DFT results

## Ge1 Ni1 O2 in P2_1/c, No. 14
r2SCAN+U results
E(lowest collinear) − E(spin spiral): 0.0 meV per magnetic atom
spin-spiral rotation angle per unit length: 0 ° per nm
spin-spiral turn angle between the closest neighbors that turn, measured from collinear alignment: 0.00 deg
fraction of the spin-twist energy cost canceled by competing exchange interactions: 30 %

## Si3 Ti2 Zr3 in P6_3/mcm, No. 193
derived from r2SCAN and from the RPA on formation and cohesion (on r2SCAN's orbitals) results
RPA–DFT formation energy discrepancy: 0.044 eV per atom

## Al2 As2 K2 O7 in P-3m1, No. 164
DFT (r2SCAN) results
net spin moment: 0.0 μB per atom

## LiAlGeS4 in I-4
AFQMC on cohesion (with the RPA's size correction) results
AFQMC cohesive energy: 4.09 eV per atom
relative correlation contribution to the cohesive energy: 37 %

## L12 ZrRh3 in Pm-3m
DFT (r2SCAN) results
calculated density: 10.94 g/cm3
E_hull (compound itself excluded from the hull): -113 meV/atom
cohesive energy per atom: 6.22 eV per atom
electronic density of states at the Fermi level N(E_F): 0.81 per eV per atom

## Ag2 Mo3 O16 Te3 in C2, No. 5
DFT (r2SCAN) results
net spin moment: 0.0 μB per atom

## CaMnSe2 in R-3m
r2SCAN+rVV10 results
net spin moment: 0.0 μB per atom

## Ca5Ac2 in I4/mmm, (107) surface
DFT (r2SCAN) results
work function: 3.0 eV

## (011) Ir1 N1 Ti3 surface in Cmcm, No. 63
DFT-PBEsol results
work function: 3.9 eV

## (20-1) Ti1 V5 surface in C2/m, No. 12
DFT (r2SCAN) results
surface energy per unit area: 2.4 J/m²

## Bi1 Ge1 Se1 in C2/m, No. 12
r2SCAN+rVV10 results
bulk modulus B_0: 26 GPa

## (210) ordered Mg0.75Zn0.25S surface in Pmn2_1, No. 31
DFT (r2SCAN) results
surface energy per unit area: 0.6 J/m²

## (111) Bi1 In1 O4 surface in P2/c, No. 13
r2SCAN+rVV10 results
E_vac − E_VBM: 6.2 eV

## Be3 O4 Sr1 in P-62c, No. 190
DFT (r2SCAN) results
shear modulus G: 85 GPa
Young modulus: 214 GPa

## Mo2 Ta1 Ti2 in I4/mmm, No. 139
r2SCAN+rVV10 results
remark: the crystal is unstable
exothermicity of the F2 uptake reaction: 10.32 eV per molecule

## Ge3 Ta5 in I4/mcm, No. 140
DFT (r2SCAN) results
exothermicity of the N2 uptake reaction: 4.10 eV per molecule
N2 uptake by weight in the first reaction step: 6.2 %

## Pd4 Sc3 Sn1 in Im-3m, No. 229
the RPA on formation and cohesion (on r2SCAN's orbitals) results
cohesive energy in the random-phase approximation: 4.51 eV per atom

## AsTeBr in C2/m
hybrid DFT (HSE06) results
theoretical band gap: 0.8 eV

## Ag1 Ir1 O8 S2 in C2/m, No. 12
r2SCAN+rVV10 results
bulk modulus B_0: 65 GPa

## monoclinic divanadium trioxide, gap: own, wavelength: 589, thickness: 500
r2SCAN+U with independent particles and r2SCAN+U's gap, at long wavelengths results
zero-frequency IPA refractive index n(0): 2.77
zero-frequency birefringence at the independent-particle level: 0.512

## Au1 Eu2 Ga4 Pd3 in P-4m2, No. 115
DFT (r2SCAN) results
atomic volume: 20 Å³ per atom

## Co3 Fe1 in P-6m2, No. 187
DFT (r2SCAN) results
theoretical band gap: 0.0 eV

## L21 Ni2FeSi
DFT (r2SCAN) results
atomic volume: 11 Å³ per atom

## (021) Ca2 Sn6 Zn3 surface in Cmcm, No. 63
DFT (r2SCAN) results
surface energy per unit area: 0.7 J/m²

## (11-23) Fe2 H6 La1 surface in P6/mmm, No. 191
DFT (r2SCAN) results
surface energy per unit area: 1.1 J/m²

## Ag2CdGeTe4 in I-4
hybrid DFT (HSE06) results
HSE06 bulk modulus: 40.3 GPa
HSE06 shear modulus G: 15 GPa
modulus of elasticity (HSE06): 40 GPa

## chalcopyrite magnesium silicon diphosphide
LAK results
net spin moment: 0.0 μB per atom

## Na6Ag7 in R-3m, compare: mixture
RPBE results
volume calculated with the RPBE functional: 24.16 Å³ per atom
RPBE formation energy: -0.085 eV per atom

## (010) Be1 Cu1 Ga1 Se3 surface in Cc, No. 9
r2SCAN+rVV10 results
surface energy per unit area: 0.6 J/m²

## C3 Tc2 Th2 in C2/m, No. 12
derived from the RPA on the volume (on r2SCAN's orbitals) results
RPA partial density of Th: 7.08 g/cm3

## niobium trisulphide-I in P-1, No. 2
hybrid DFT (HSE06) results
theoretical E_g^dir: 1.40 eV
lab value: NbS3 (type II, P21/m): band gap = 0.38 eV (Peierls (CDW) gap 2Δ, below the Peierls transition, resistivity)

## Ti2GeSi in P21/m
DFT (r2SCAN) results
shear modulus G: 91 GPa
Young modulus: 227 GPa